First-principles data

r²SCAN gives rhombohedral Rb$_{4}$PI [R$\bar{3}$m] a mass density of 2.742 g/cm3, a mean distance to the closest neighbouring atom of 3.429 angstrom, a length of lattice vector a of 5.993 angstrom, a c-axis lattice parameter of 29.20 angstrom and an average distance from the Rb site to its first coordination shell of 3.821 angstrom.
PET-OMAD-S (machine-learned potential) gives trigonal GaAl$_{2}$BAs$_{4}$ [P3m1] (on the lattice of GaAl2BP4) (remark: without LO-TO splitting) a maximum zone-center phonon frequency (no LO-TO splitting) of 671 cm⁻¹.
GGA-PBEsol gives Zn2In3 [P-3m1] a ΔH$_{f}$ of 0.11 eV per atom.
r²SCAN gives trigonal MgZn$_{5}$Se$_{6}$ [P3m1] a calculated direct gap E$_{g}$,dir of 1.972 eV.